First-principles data

BaFeSbO6 (P312) was studied in r2SCAN meta-GGA, where its crystal density equals 5.181 g cm⁻³, its mean nearest-neighbour (NN) spacing equals 1.969 angstrom, its a equals 5.133 angstrom, its c equals 5.773 angstrom and its avg. NN distance at the Fe site (6 neighbors) equals 1.865 angstrom.

Within DFT-LDA, NaCaP (F-43m) is found to have a static dielectric constant of 10.0.

ScNaS2O8 (C2/m) was studied in GGA-PBEsol, where its absorption edge at α = 10 μm⁻¹ equals 4.793 eV, its reflectivity R(λ = 589 nm) equals 7.466 %, its refractive index n (λ = 589 nm) equals 1.752, its Im(ñ) at 589 nm equals 0.000, its refractive index n (λ = 193 nm) equals 2.020 and its Im(ñ) at 193 nm equals 0.262. In experiments on ScNaS2O8 (β), the refractive index is 1.565 (single crystal, at 589 nm, least principal value).

Within r2SCAN meta-GGA, Cs2Li2NiPdSe4 (Pmm2) (remark: doubtful) is found to have a hole effective mass (harmonic mean over directions) of 2.143 m₀.